First-principles data

Q: What does ωB97M-V//ωB97X-D3(BJ) give for the gas-phase dissociation InH3(PH3)⁻ (in loosely held pieces) → InH2(PH3)⁻ + H (remark: not checked against measurements)?
A: The E_diss at 0 K is 2.18 eV.

Task: estimate the ωB97M-V//ωB97X-D3(BJ) result for gas-phase bond cleavage in InCl(OH)2⁻ yielding In(OH)2 + Cl⁻ (remark: not checked against measurements).
Answer: E_diss at 0 K 1.92 eV